First-principles data

Crystal, Symmetry, System, Method, Density of states within about 0.2 eV of the Fermi level [states/eV per atom]
V2Pt3Zn, P4/mmm, "(110) surface, 3.8 Å film", r²SCAN, 1.109
Hf2Ni2Ga, -, "(101) surface slab, thickness ≈ 12 Å, indices referred to the ordered cell", HSEsol, 0.487